Computed values

| Compound | Symmetry | System | Theory | Remark | Result |
|---|---|---|---|---|---|
| Ba$_{5}$Sb$_{2}$O$_{2}$(100) surface | #62 | - | DFT-r2SCAN | - | γ$_{surf}$ 0.48 J/m^2 |
| CaCu$_{2}$Sn$_{2}$ | #12 | - | DFT-r2SCAN | - | shear modulus 31 GPa; Young's modulus 82 GPa |
| TmMgIn | #189 | - | DFT-r2SCAN | - | shear modulus 47 GPa; Young's modulus 111 GPa |
| MnSI | #59 | - | DFT-HSE06 | - | computed bandgap 0.00 eV |
| 6H-BaTcO$_{3}$ | - | v$_{O}^{0}$ defect | DFT-r2SCAN | - | M$_{tot}$(with vacancy) − M$_{tot}$(pristine) 0.00 μB |
| Sc$_{2}$ZrAg | #225 | - | DFT-r2SCAN | - | shear modulus 36 GPa; Young's modulus 92 GPa |
| orthorhombic perovskite CaTiO$_{3}$ | - | Bi$_{Ti}$ defect | the study of a defect in DD-RSH-CAM (with r2SCAN's lattice and size correction) | - | E$_{C}$ − E$_{D}$ (DD-RSH-CAM) 1.64 eV; defect acceptor ionization energy E$_{A}$ − E$_{V}$ from DD-RSH-CAM 3.28 eV; DD-RSH-CAM depth of the defect's deepest level from the nearer band edge 1.64 eV |
| La$_{3}$Nb$_{8}$O$_{24}$ | #12 | - | r2SCAN+rVV10 | - | magnetic moment per atom 0.00 μB/atom |
| InSb$_{3}$Se$_{6}$(10-2) surface | #11 | slab: large | learned potential, on a structure that it relaxed and DFT didn't | - | CO adsorption energy from a machine learning potential (structure relaxed with that potential, not DFT) -0.16 eV |
| Sr$_{8}$PbCu$_{7}$F$_{32}$ | #71 | - | r2SCANh | - | cell volume per atom 14.5 A^3/atom |
| Rb3SmF6 | P21/c | - | r2SCAN+rVV10 | - | elongation ratio of the Wulff shape 1.01; equilibrium morphology flatness 1.026; fraction of the Wulff shape covered by the predominant {hkl} family 19 %; ⟨γ⟩_Wulff 0.38 J/m^2; formation energy of a 5 nm nanoparticle -3.491 eV/atom; Wulff crystal sphericity 0.96 |
| chalcopyrite-type NaPN$_{2}$ | - | - | the study of doping limits (r2SCAN+rVV10, against HSE06's band edges) | - | p-type pinning level E$_{pin}$ − E$_{VBM}$ 0.71 eV; upper limit of the Fermi level under n-type doping, measured down from the CBM 1.84 eV; larger of the n-type and p-type doping limits 1.84 eV |
| BaCuSF | #129 | - | DFT-r2SCAN | - | magnetic moment per atom 0.00 μB/atom |
| Lu$_{3}$TaO$_{7}$ | #20 | - | the study of doping limits (r2SCAN, against HSE06's band edges) | - | upper limit of the Fermi level under n-type doping, measured down from the CBM 1.17 eV |
| ZrRh$_{2}$Au(212) surface | #123 | - | DFT-r2SCAN | - | work function 4.44 eV |
| NaAg$_{23}$(PO$_{4}$)$_{8}$ | #82 | - | r2SCANh | - | cell volume per atom 13.6 A^3/atom |
| Hf$_{5}$NbN$_{6}$(131) surface | #12 | - | DFT-PBEsol | - | work function 2.43 eV |
| Sr$_{4}$Bi$_{2}$O | #107 | Se$_{Bi}$ defect | the study of a defect (r2SCAN+rVV10, against HSE06's band edges) | - | mid-gap defect formation energy in the most favourable chemical-potential limit 0.11 eV |
| Sr$_{7}$Cu$_{8}$SnO$_{16}$ | #5 | - | r2SCAN+U | the magnetic order is undecided | magnetic moment per atom 0.02 μB/atom |
| YAuO$_{2}$ | #166 | - | DFT-r2SCAN | - | shear modulus 28 GPa; Young's modulus 79 GPa |
| MgPdZn(041) surface | #63 | - | DFT-r2SCAN | - | γ$_{surf}$ 1.12 J/m^2 |
| 2H-CuGaO$_{2}$ | #194 | v$_{O}^{0}$ defect, under oxygen-rich conditions | DFT-r2SCAN | - | formation enthalpy 5.01 eV |
| Li$_{3}$Nd$_{3}$Mo$_{2}$O$_{12}$ | #230 | - | DFT-r2SCAN | 4f moments left out | deintercalation potential of the least strongly bound Li atom 5.32 V; effective volume of the most weakly bound Li atom -3.4 Å^3; E$_{bind}$ (least tightly bound Li atom) 5.32 eV; change in total magnetic moment of the cell on removing one Li atom 1 μB |
| Ag$_{3}$TaTe$_{4}$ | #215 | - | DFT-r2SCAN | - | cell volume per atom 33.5 A^3/atom |